formula, symmetry, system, functional, result
SrCa2Cl6, "C2/c, #15", -, HSE06 hybrid DFT, calculated band gap 6.4 eV
SrMgC4, "P42/nnm, #134", -, DD-RSH-CAM with spin-orbit coupling, calculated excess of the least direct gap over the band gap by DD-RSH-CAM 0.17 eV
diaspore (AlO(OH)), Pnma, -, HSE06 hybrid DFT, calculated band gap 7.7 eV
ThMn2P2, "I4/mmm, #139", -, r2SCAN meta-GGA, net moment 0.0 μB/atom
zircon-type YAsO4, I41/amd, -, r2SCAN meta-GGA, shear modulus 60 GPa; Young's modulus 156 GPa
ordered TaW0.5Mo1.5P, "Fmm2, #42", -, DFT (PBEsol), volume 15 Å³/atom
BaAg2SnSe4, "I222, #23", -, DD-RSH-CAM with spin-orbit coupling, calculated excess of the least direct gap over the band gap by DD-RSH-CAM 0.28 eV
CaLaYO4, Cmc21, -, r2SCAN meta-GGA, energy of formation -3.6 eV/atom
La2NiO4, I4/mmm, -, DFT (PBEsol), width W of the frontier d bands 4.37 eV; strongest hopping in the frontier d bands 0.467 eV; spread of the frontier d orbitals' levels 1.55 eV
Na2BaGeO4, "I-42m, #121", -, r2SCAN meta-GGA, energy of formation -2.2 eV/atom
Al3CrO6, "R3, #146", "double counting: following, kelvin: 1200", PBEsol+DMFT at 1200 K, "magnetic ions' share of the states at the poorer edge of the gap by DMFT, taken as 0 if there is no gap or a wide band sets it 80 %"
BiCdO2I, "Cc, #9", -, r2SCAN+rVV10, volume 21 Å³/atom
SrCo3O6, "C2/m, #12", -, r2SCAN meta-GGA, energy of formation -1.7 eV/atom
PdPtBr4, "P-1, #2", -, r2SCAN meta-GGA, volume 28 Å³/atom
KOs2O6, "Fd-3m, #227", -, DFT (PBEsol), density 6.66 g/cm³; states at Fermi level 0.29 per eV per atom
TlRe3Te4Cl2, P-1, -, HSE06 hybrid DFT, calculated least direct gap 1.69 eV